The reaction H(surface) + 1/2 Br2(g) → Br(surface) + 1/2 H2(g) on 4H-SiC(0001), with one H on each top Si atom, after replacing 1.0 H per nm² by Br (0.98 nm² cell) was studied in rev-vdW-DF2//r2SCAN+rVV10 (remark: r2SCAN+rVV10 missed its lab check on metals; on the hexagonally stacked one of this polytype's two terraces), where its mean reaction energy (from zero up to this coverage) equals -1.36 eV. Within r2SCAN+rVV10, the reaction HF(g) → HF(surface, split or whole) on Si(100) 2×1 with both atoms of every dimer bearing one H, after 2.5 HF per nm² have adsorbed (1.18 nm² cell) (remark: this method missed its lab check on metals; a rebuilt layer, which a real surface needn't reach) is found to have a mean reaction energy (from 1.7 per nm² up to this coverage) of -1.36 eV.